| Formula | Symmetry | Theory | ¹¹⁹Sn Mössbauer quadrupole splitting ΔE$_{Q}$ [mm/s] |
|---|---|---|---|
| orthorhombic Be$_{2}$SnF$_{6}$ | Cmmm, no. 65 | r²SCAN+rVV10 | 4.03 |
| rhombohedral EuSn$_{3}$I$_{8}$ | R$\bar{3}$m, no. 166 | r²SCAN+rVV10 | 0.08 |
| rhombohedral EuSnBr$_{4}$ | R$\bar{3}$m, no. 166 | r²SCAN+rVV10 | 0.17 |
| trigonal CaEuSnCl$_{6}$ | P312, no. 149 | r²SCAN+rVV10 | 0.29 |
| tetragonal Cs$_{2}$SnH$_{2}$F$_{4}$ | I4/mmm, no. 139 | r²SCAN+rVV10 | 3.45 |
| rhombohedral PtSn$_{3}$SiO$_{4}$ | R3m, no. 160 | r²SCAN+rVV10 | 4.00 |
| SnO(SO4) | C2/c | r²SCAN+rVV10 | 2.80 |
| Sn(SO4)Br2 | P-1 | r²SCAN+rVV10 | 2.23 |
| trigonal Gd$_{2}$SnO$_{2}$Br$_{4}$ | P$\bar{3}$m1, no. 164 | r²SCAN+rVV10 | 0.08 |
| Sn3IrPO4 | R3 | r²SCAN+rVV10 | 5.44 |